First-principles data

Q: What does DFT (PBEsol) give for monoclinic Hg3PClI2 in Pm, no. 6?
A: The hole mass (harmonic mean over directions) is 0.192 m_e, the shear modulus (Hill average) is 5.76 GPa, the Young's modulus (Hill average) is 14.81 GPa, the Poisson's ratio (Hill average) is 0.285 and the longitudinal speed of sound in a polycrystal is 1.666 km/s.

Q: What does r2SCAN+D3(BJ) give for monoclinic InBiS3 (indium bismuth sulfide) in C2/m, no. 12?
A: The hole mass (harmonic mean over directions) is 0.795 m_e.

Task: estimate the HSE06 hybrid DFT result for AuPbAsO4 in P-1 (remark: doubtful).
Answer: hole mass (harmonic mean over directions) 1.699 m_e

Q: What does DFT (PBEsol) give for monoclinic KNa5O2S in Cm, no. 8 (remark: doubtful)?
A: The hole mass (harmonic mean over directions) is 6.295 m_e.

Q: What does DFT (PBEsol) give for CsAuMgTe2 in Cmme (remark: doubtful)?
A: The hole mass (harmonic mean over directions) is 0.601 m_e.

Task: estimate the DFT (PBEsol) result for monoclinic K2Pb2S3 (potassium lead sulfide) in C2/m, no. 12.
Answer: hole mass (harmonic mean over directions) 0.491 m_e, shear modulus (Hill average) 9.50 GPa, Young's modulus (Hill average) 24.24 GPa, Poisson's ratio (Hill average) 0.276 and longitudinal speed of sound in a polycrystal 2.657 km/s

Q: What does r2SCAN meta-GGA give for tetragonal YScAl2N4 (yttrium scandium aluminum nitride) in P4mm, no. 99?
A: The hole mass (harmonic mean over directions) is 0.388 m_e.

Q: What does r2SCAN+D3(BJ) give for TeSeO6 in Pnn2?
A: The hole mass (harmonic mean over directions) is 2.310 m_e.

Q: What does GLLB-SC give for YTlSe2 in P63/mmc?
A: The hole mass (harmonic mean over directions) is 0.314 m_e.

Task: estimate the DFT (PBEsol) result for orthorhombic CaPb2F6 (calcium lead fluoride) in Immm, no. 71.
Answer: hole mass (harmonic mean over directions) 3.018 m_e, shear modulus (Hill average) 25.74 GPa, Young's modulus (Hill average) 69.56 GPa, Poisson's ratio (Hill average) 0.351 and longitudinal speed of sound in a polycrystal 4.111 km/s

Q: What does optB88-vdW give for NaLiSrBr4 in Cm?
A: The hole mass (harmonic mean over directions) is 1.671 m_e and the highest zone-centre vibration of the computed cell is 261.8 cm⁻¹.

Q: What does r2SCAN meta-GGA give for cubic Sc5CuS8 (scandium copper sulfide) in F-43m, no. 216?
A: The hole mass (harmonic mean over directions) is 1.242 m_e.

Q: What does mBJ give for monoclinic Sc2InAlN4 (scandium indium aluminum nitride) in P2/m, no. 10?
A: The hole mass (harmonic mean over directions) is 0.552 m_e.

Q: What does DFT (PBEsol) give for rhombohedral Sr2AuP (strontium gold phosphide) in R-3m, no. 166?
A: The hole mass (harmonic mean over directions) is 0.611 m_e, the shear modulus (Hill average) is 18.85 GPa, the Young's modulus (Hill average) is 47.95 GPa, the energy relative to the Fm-3m structure is 60.50 meV/atom and the Poisson's ratio (Hill average) is 0.272.

Q: What does DFT (PBEsol) give for SrMgF4 in I41/a (remark: doubtful)?
A: The hole mass (harmonic mean over directions) is 7.446 m_e.

Q: What does r2SCAN meta-GGA give for Ba3GeO5 in P-43m (remark: doubtful)?
A: The hole mass (harmonic mean over directions) is 1.080 m_e.

Q: What does r2SCAN meta-GGA give for triclinic Zn4HfSn3O12 (zinc hafnium tin oxide) in P-1, no. 2 (remark: doubtful: two programs disagree under PBEsol)?
A: The hole mass (harmonic mean over directions) is 2.290 m_e.

Task: estimate the r2SCAN meta-GGA result for monoclinic Bi3SbO2Te4 in Cm, no. 8 (remark: doubtful).
Answer: hole mass (harmonic mean over directions) 0.515 m_e

Task: estimate the r2SCAN+D3(BJ) result for Sn2HfGeAs4 in Cm.
Answer: hole mass (harmonic mean over directions) 0.647 m_e

Q: What does DFT (PBEsol) give for tetragonal AgAlSnTe4 (silver aluminum tin telluride) in I-4, no. 82?
A: The hole mass (harmonic mean over directions) is 0.175 m_e.

Task: estimate the r2SCAN meta-GGA result for tetragonal AgGaI4 (silver gallium iodide) in I-4, no. 82 (remark: doubtful).
Answer: hole mass (harmonic mean over directions) 1.027 m_e

Q: What does AK13 give for cubic Fr2TlScCl6 (francium thallium scandium chloride) in Fm-3m, no. 225?
A: The hole mass (harmonic mean over directions) is 0.792 m_e.

Task: estimate the DFT (PBEsol) result for Ca2AuP in R3m (remark: doubtful: the gap is so narrow that the bands may be inverted).
Answer: hole mass (harmonic mean over directions) 0.575 m_e

Q: What does DFT-LDA give for orthorhombic Hf2NbIrO8 (hafnium niobium iridium oxide) in Cmm2, no. 35?
A: The hole mass (harmonic mean over directions) is 1.538 m_e.